We ran DFT (PBEsol) on RbK2InCl4 (P2/m, monoclinic) (biaxially strained by +1.5% in the (001) plane) and found that its minimum optical phonon frequency ω_min at the Γ point (imaginary modes negative) is 30.34 1/cm, its mean clamped-ion dielectric constant is 2.906 and its static refractive index n(0) averaged over directions is 1.705. We ran DFT-LDA on Mn3Ga (Fm-3m, cubic) (remark: without LO-TO splitting) and found that its top zone-centre optical mode is 280 1/cm. When elemental silicon (P2_1/m, monoclinic) is calculated with rVV10, the calculated band gap is 0.4 eV. In the lab, Si (diamond structure, Fd-3m) shows a band gap of 1.11 eV. When LaZnSi (P6_3/mmc, hexagonal) is calculated with DFT (r2SCAN), the volume per atom is 23 Å³ per atom.